DFT results

- Pb2FeNbO6 in Fm-3m: r²SCAN magnetization M 0.0 μB per atom
- MnGa in Pm-3m: r²SCAN magnetization M 1.7 μB per atom
- Re1 S4 Ta1 in P-6m2: PBE+D3(BJ) magnetization M 0.0 μB per atom
- FePd2Pt in Fmmm, spins alternating (100) planes: BLYP magnetization M 0.0 μB per atom
- Ag1 Co4 Rh1 in P-6, (10-10)-plane biaxial strain: +4.5%: RPBE magnetization M 1.4 μB per atom
- Mo1 Re1 S4 in P-6m2: PBE magnetization M 0.1 μB per atom
- Cr3 O8 W1 in Pm: optB88-vdW (remark: doubtful: the k-mesh, or the interpolation on it, may be too coarse) magnetization M 0.6 μB per atom
- Cr2 F2 Ge1 O4 in Pnma: HSEsol (remark: not the ground state) magnetization M 0.7 μB per atom